DFT results

We ran TASK on an O-vacancy defect near the Hf0.5Zr0.5O2(100) (orthorhombic)/SiO2 (amorphous) interface (0.3 Å into the orthorhombic Hf0.5Zr0.5O2 from interface 1, at a site bonded to 1 Hf + 1 Si + 1 Zr) (remark: one site in one model; shallow levels aren't counted) and found that its stable charge state with the Fermi level at the VBM of orthorhombic Hf0.5Zr0.5O2 is 2 e and its stable charge q for E_F at the CBM of orthorhombic Hf0.5Zr0.5O2 is -2 e.